First-principles data

elementary step Si3H8* → SiH3SiHSiH3* + H* on the Ni/Si-terminated NiSi(111) surface precovered by 1.3 iPr-amd nm⁻², 1.54 nm² cell, iPr-amd: N,N'-diisopropylacetamidinate
functional: rev-vdW-DF2
remark: not checked against measurements; an adsorbed state may be short-lived; only a state on top of the layer, and a chemisorbed one may have been missed; it may split as it lands
reaction energy with each species adsorbed separately: -1.15 eV

reaction Ni(CH2CHCH2)(Cp)* → Ni(cyclo[CCHCHCHCH])(CH2CHCH2)* + H* on Al-terminated NiAl(100)
functional: RPBE//rev-vdW-DF2
remark: this method puts whole depositions too far uphill; an adsorbate's ring lies on the surface, and has nearly left its metal
reaction energy with each species adsorbed separately: -0.60 eV

decomposition of H2O* into OH* and H* over Rh(111) with MeCp preadsorbed at 1.9 × 10¹⁴ cm⁻², 1.57 nm² cell
functional: RPBE//rev-vdW-DF2
remark: not checked against measurements
reaction energy with each species adsorbed separately: 0.35 eV